{"compound": "beta-Ga2O3", "system": "native gallium interstitial, q = +1", "method": "r2SCAN", "remark": "such values missed their lab check, which had only other elements", "initial-state ΔBE(Ga 2p) vs. defect-free crystal (single atom at r = 0.0 Å from defect center) [eV]": 0.36, "initial-state ΔBE(Ga 2p) vs. defect-free crystal (single atom at r = 2.3 Å from defect center) [eV]": 0.36, "initial-state ΔBE(Ga 2p) vs. defect-free crystal (single atom at r = 2.7 Å from defect center) [eV]": 0.66, "ΔE_B(Ga 2p) relative to the perfect crystal (initial state, mean of 2 atoms 2.9 Å from the defect centre) [eV]": 0.33, "ΔE_B(Ga 2p) relative to the perfect crystal (initial state, mean of 2 atoms 3.4 Å from the defect centre) [eV]": 0.40, "initial-state ΔBE(Ga 2p) vs. defect-free crystal (single atom at r = 3.5 Å from defect center) [eV]": 0.38}
{"compound": "zinc-blende GaAs", "space_group": "F-43m", "system": "interstitial H, charge -1", "method": "r2SCAN", "remark": "such values missed their lab check, which had only other elements; one k-point can split like atoms by about 0.3 eV", "initial-state ΔBE(Ga 2p) vs. defect-free crystal (single atom at r = 1.7 Å from defect center) [eV]": -0.90, "ΔE_B(Ga 2p) relative to the perfect crystal (initial state, mean of 3 atoms 2.5 Å from the defect centre) [eV]": -0.30, "ΔE_B(Ga 2p) relative to the perfect crystal (initial state, mean of 4 atoms 4.7 Å from the defect centre) [eV]": -0.24}
{"compound": "wurtzite GaN", "space_group": "P63mc", "system": "pair made of an aluminum-on-gallium substitution and a native nitrogen interstitial, q = -1", "method": "r2SCAN", "remark": "such values missed their lab check, which had only other elements", "initial-state ΔBE(Ga 2p) vs. defect-free crystal (single atom at r = 2.4 Å from defect center) [eV]": -0.74, "initial-state ΔBE(Ga 2p) vs. defect-free crystal (single atom at r = 2.6 Å from defect center) [eV]": -0.76, "initial-state ΔBE(Ga 2p) vs. defect-free crystal (single atom at r = 2.8 Å from defect center) [eV]": -0.60, "Ga 2p binding energy shift from the defect-free crystal in the initial-state approximation, for one atom 3.0 Å from the defect centre (lower value of 2 site types at this distance) [eV]": -0.50, "initial-state Ga 2p core-level binding energy shift relative to the pristine crystal for an atom 3.0 Å from the defect center (higher value of 2 inequivalent site types at that distance) [eV]": -0.33, "initial-state ΔBE(Ga 2p) vs. defect-free crystal (single atom at r = 3.3 Å from defect center) [eV]": -0.43}
{"compound": "ZnGaInO4", "space_group": "P2/m", "system": "antisite gallium on the zinc sublattice, Ga/Zn row ordering, q = +1", "method": "r2SCAN", "remark": "such values missed their lab check, which had only other elements", "initial-state ΔBE(Ga 2p) vs. defect-free crystal (single atom at r = 0.0 Å from defect center) [eV]": 0.63, "initial-state ΔBE(Ga 2p) vs. defect-free crystal (single atom at r = 3.2 Å from defect center) [eV]": 0.52, "initial-state Ga 2p core-level binding energy shift relative to the pristine crystal, averaged over 4 atoms at 3.3 Å from the defect center (lower value of 2 inequivalent site types at that distance) [eV]": 0.40, "initial-state Ga 2p core-level binding energy shift relative to the pristine crystal for an atom 3.3 Å from the defect center (higher value of 2 inequivalent site types at that distance) [eV]": 0.51, "initial-state Zn 2p core-level binding energy shift relative to the pristine crystal, averaged over 2 atoms at 3.3 Å from the defect center (lower value of 2 inequivalent site types at that distance) [eV]": 0.35, "initial-state Zn 2p core-level binding energy shift relative to the pristine crystal for an atom 3.3 Å from the defect center (higher value of 2 inequivalent site types at that distance) [eV]": 0.47}